At the hybrid DFT (HSE06) level, a (10-1)-oriented surface of YP3O9 (yttrium metaphosphate) (P2_1/m) (outermost layer 2 O, subsurface 2 O (out of P2O2), O, 2 P (out of P2O2), PO, 2 O and 2 O, from the bulk band edges) shows a conduction band minimum below the vacuum level of 3.30 eV.